ordered In0.5Al0.5N (R-3m, #166) | PBEsol | unit-cell edge length a 3.075 Å | cell parameter along the c axis 15.27 Å | mass per unit volume 6.767 g/cc | mean NN distance 2.139 Å | minimum atomic pair distance r_min 2.090 Å
VWSi4 (C2/m) | PET-OMAD-S (machine-learned potential) | incompressibility 195 GPa
ordered InAl0.25Ga0.75O3 (R3, #146) | PBE+D3 | effective mass of electrons 0.19 m_e
Ge2As2Te5 (P-3m1, #164), neutral Te-on-Ge antisite, 36-site supercell, all Δμ = 0 relative to the elemental phases | MACE-MPA-0 (machine-learned potential) (remark: doubtful: it includes the strain energy of another functional's geometry) | ΔEf 0.48 eV
ordered Ba0.5Sr0.5Si2 (C2221, #20), (1 1 0) facet, d_slab = 13.3 Å | PBE | E_vac − E_CBM 2.97 eV
Sn2GeSeTe2 (P3m1) | PBE | effective mass of electrons 0.37 m_e
Al3InSb3N (R3m, #160) | LDA | volume 23.8 Å³/atom
ordered Ga0.8Al0.2P (I-4, #82) | PET-OMAD-S (machine-learned potential) | c44 57.83 GPa | νH 0.264 | estimated Vickers hardness (empirical correlation) 6.703 GPa | longitudinal sound velocity vl (polycrystalline) 6.042 km/s | polycrystalline transverse sound velocity 3.422 km/s | Debye temperature from elastic constants 416.1 K